Computed values

TiSiCSn [R3m] by DFT-r2SCAN → density 4.742 g/cm³, mean distance to the nearest neighbour 2.096 Å, lattice constant a 3.346 Å, lattice constant c 22.40 Å, mean distance from the Ti site to its 4 nearest neighbours 2.710 Å
ordered AgAlSe<sub>0.5</sub>S<sub>1.5</sub> [C2] by DFT-HSE06 → density 4.160 g/cm³, mean distance to the nearest neighbour 2.354 Å, lattice constant a 11.96 Å, lattice constant b 5.769 Å, lattice constant c 5.851 Å, β of the conventional cell 118.4 °
Y<sub>2</sub>PtO<sub>2</sub> [I4/mmm] by DFT-r2SCAN → density 7.815 g/cm³, mean distance to the nearest neighbour 2.416 Å, lattice constant a 3.762 Å, lattice constant c 12.16 Å, mean distance from the Y site to its 4 nearest neighbours 2.204 Å
Zn<sub>3</sub>STe<sub>2</sub> [Cmc2<sub>1</sub>] by DFT-r2SCAN → density 5.300 g/cm³, mean distance to the nearest neighbour 2.447 Å, lattice constant a 12.44 Å, lattice constant b 7.155 Å, lattice constant c 6.804 Å, mean distance from the Zn site to its 4 nearest neighbours 2.548 Å
LaY<sub>3</sub>Ag<sub>4</sub>Te<sub>8</sub> [P1] by DFT-HSE06 → density 6.258 g/cm³, mean distance to the nearest neighbour 2.918 Å, lattice constant a 4.642 Å, lattice constant b 7.196 Å, lattice constant c 14.76 Å, mean distance from Y to its 9 nearest neighbours 3.308 Å
GaBi<sub>3</sub>SeTe<sub>5</sub> [Pm] by r2SCAN+rVV10 → density 7.223 g/cm³, mean distance to the nearest neighbour 2.901 Å, lattice constant a 7.467 Å, lattice constant b 4.200 Å, lattice constant c 10.59 Å, β of the conventional cell 101.8 °
PbSc<sub>2</sub>RuO<sub>6</sub> [R3] by DFT-r2SCAN → density 6.473 g/cm³, mean distance to the nearest neighbour 2.062 Å, lattice constant a 5.479 Å, lattice constant c 14.63 Å, mean distance from the Ru site to its 6 nearest neighbours 2.030 Å
LaAlSeS [Pm] by DFT-r2SCAN → density 4.927 g/cm³, mean distance to the nearest neighbour 2.589 Å, lattice constant a 5.930 Å, lattice constant b 4.083 Å, lattice constant c 8.225 Å, β of the conventional cell 110.4 °
Cr<sub>7</sub>Ir [I4/mmm] by DFT-r2SCAN (remark: doubtful) → density 8.706 g/cm³, mean distance to the nearest neighbour 2.564 Å, lattice constant a 4.180 Å, lattice constant c 12.14 Å, mean distance from the Cr site to its 8 nearest neighbours 2.578 Å
ordered Mg<sub>0.4</sub>Zn<sub>0.6</sub>S<sub>0.2</sub>Te<sub>0.8</sub> [R3m] by DFT-r2SCAN → density 4.561 g/cm³, mean distance to the nearest neighbour 2.587 Å, lattice constant a 4.311 Å, lattice constant c 53.43 Å, mean distance from the Mg site to its 4 nearest neighbours 2.740 Å
Mg<sub>4</sub>S<sub>3</sub>O<sub>5</sub> [R3] by DFT-r2SCAN → density 2.986 g/cm³, mean distance to the nearest neighbour 1.809 Å, lattice constant a 7.513 Å, lattice constant c 9.329 Å, mean distance from O to its nearest neighbour 1.640 Å, mean distance from S to its nearest neighbour 1.716 Å
Cu2InBTeSe3 [P1] by DFT-HSE06 → density 5.803 g/cm³, mean distance to the nearest neighbour 2.263 Å, lattice constant a 5.652 Å, lattice constant b 5.678 Å, lattice constant c 6.754 Å, mean distance from Se to its nearest neighbour 2.085 Å
ordered In<sub>0.25</sub>Al<sub>0.75</sub>P<sub>0.25</sub>Sb<sub>0.75</sub> [R3m] by DFT-r2SCAN → density 4.317 g/cm³, mean distance to the nearest neighbour 2.579 Å, lattice constant a 4.322 Å, lattice constant c 42.22 Å, mean distance from the In site to its 4 nearest neighbours 2.673 Å
Sr<sub>3</sub>VBiO<sub>8</sub> [R3m] by DFT-r2SCAN → density 5.349 g/cm³, mean distance to the nearest neighbour 1.983 Å, lattice constant a 5.884 Å, lattice constant c 20.21 Å, mean distance from the Bi site to its 4 nearest neighbours 1.965 Å
MgZr<sub>3</sub>C [Pm-3m] by DFT-r2SCAN → density 5.300 g/cm³, mean distance to the nearest neighbour 2.489 Å, lattice constant a 4.597 Å, mean distance from the C site to its 6 nearest neighbours 2.298 Å
ordered Zr<sub>0.5</sub>Hf<sub>0.5</sub>Ir<sub>3</sub> [P4/mmm] by DFT-r2SCAN → density 19.19 g/cm³, mean distance to the nearest neighbour 2.785 Å, lattice constant a 5.585 Å, lattice constant c 3.948 Å, mean distance from the Hf site to its 12 nearest neighbours 2.788 Å
W<sub>2</sub>SnP [P4mm] by DFT-r2SCAN → density 12.94 g/cm³, mean distance to the nearest neighbour 2.592 Å, lattice constant a 3.229 Å, lattice constant c 6.366 Å, mean distance from the Sn site to its 9 nearest neighbours 2.961 Å
CaScPt<sub>2</sub>Ga<sub>2</sub> [P-3m1] by DFT-r2SCAN → density 8.802 g/cm³, mean distance to the nearest neighbour 2.706 Å, lattice constant a 4.372 Å, lattice constant c 7.006 Å, mean distance from the Ca site to its 14 nearest neighbours 3.293 Å
Ba<sub>3</sub>Fe<sub>2</sub>S<sub>6</sub> [I4/mmm] by DFT-r2SCAN (remark: not the ground state) → density 4.242 g/cm³, mean distance to the nearest neighbour 2.574 Å, lattice constant a 4.732 Å, lattice constant c 25.04 Å, mean distance from the Fe site to its 5 nearest neighbours 2.393 Å
ordered AlSe<sub>0.5</sub>S<sub>0.5</sub> [Cm] by r2SCAN+D3(BJ) → density 2.826 g/cm³, mean distance to the nearest neighbour 2.353 Å, lattice constant a 10.06 Å, lattice constant b 3.668 Å, β of the conventional cell 106.5 °, mean distance from the Al site to its 4 nearest neighbours 2.432 Å
Y<sub>2</sub>O<sub>3</sub> (yttrium sesquioxide) [R-3c] by DFT-r2SCAN → density 5.148 g/cm³, mean distance to the nearest neighbour 2.236 Å, lattice constant a 5.784 Å, lattice constant c 15.08 Å, mean distance from Y to its 6 nearest neighbours 2.294 Å [expt.: Y2O3 (cubic, Ia-3): density 5 g/cm³]
Ba<sub>4</sub>AsSe<sub>2</sub>Br [P2/m] by DFT-HSE06 → density 4.785 g/cm³, mean distance to the nearest neighbour 3.289 Å, lattice constant a 8.155 Å, lattice constant b 4.742 Å, lattice constant c 8.173 Å, β of the conventional cell 108.8 °
La<sub>2</sub>PtCuP<sub>2</sub> [P-6m2] by DFT-r2SCAN → density 7.932 g/cm³, mean distance to the nearest neighbour 2.643 Å, lattice constant a 4.130 Å, lattice constant c 8.479 Å, mean distance from the Cu site to its 3 nearest neighbours 2.385 Å
W<sub>2</sub>AlRh [Pmm2] by DFT-r2SCAN → density 13.78 g/cm³, mean distance to the nearest neighbour 2.629 Å, lattice constant a 2.749 Å, lattice constant b 4.453 Å, lattice constant c 4.897 Å, mean distance from the Al site to its 12 nearest neighbours 2.764 Å
ZnCN<sub>2</sub> (zinc carbodiimide) [R-3m] by DFT-r2SCAN → density 4.118 g/cm³, mean distance to the nearest neighbour 1.465 Å, lattice constant a 3.240 Å, lattice constant c 14.03 Å, mean distance from Zn to its 6 nearest neighbours 2.175 Å
LiZnAsO<sub>4</sub> [I-4] by DFT-HSE06 → density 3.855 g/cm³, mean distance to the nearest neighbour 1.774 Å, lattice constant a 4.819 Å, lattice constant c 7.836 Å
Zr<sub>2</sub>PtS<sub>4</sub>Se<sub>2</sub> [P3m1] by r2SCAN+D3(BJ) → density 5.496 g/cm³, mean distance to the nearest neighbour 2.534 Å, lattice constant a 3.669 Å, lattice constant c 17.20 Å, mean distance from the Zr site to its 6 nearest neighbours 2.589 Å
LuAlBr<sub>5</sub>Cl [P1] by HSE06+D3 → density 4.299 g/cm³, mean distance to the nearest neighbour 2.479 Å, lattice constant a 6.623 Å, lattice constant b 6.762 Å, lattice constant c 6.652 Å, mean distance from Cl to its 2 nearest neighbours 2.469 Å
wolframite-type ScNbO4 [P2/c] by DFT-r2SCAN → density 4.801 g/cm³, mean distance to the nearest neighbour 1.942 Å, lattice constant a 4.821 Å, lattice constant b 5.688 Å, lattice constant c 5.093 Å, β of the conventional cell 91.08 °
CdSn<sub>2</sub>O<sub>5</sub> [Cmcm] by DFT-HSE06 → density 6.376 g/cm³, mean distance to the nearest neighbour 2.043 Å, lattice constant a 3.917 Å, lattice constant b 10.68 Å, lattice constant c 10.70 Å, mean distance from the Cd site to its 6 nearest neighbours 2.300 Å
Cd2Be4S3Se3 [P3m1] by DFT-r2SCAN → density 4.275 g/cm³, mean distance to the nearest neighbour 2.198 Å, lattice constant a 3.757 Å, lattice constant c 18.88 Å, mean distance from the Cd site to its 4 nearest neighbours 2.508 Å
Mg<sub>2</sub>Sc<sub>4</sub>Pd<sub>3</sub>Zn<sub>3</sub> [Imm2] by DFT-r2SCAN → density 5.852 g/cm³, mean distance to the nearest neighbour 2.791 Å, lattice constant a 4.632 Å, lattice constant b 13.90 Å, lattice constant c 6.556 Å, mean distance from Sc to its 8 nearest neighbours 2.830 Å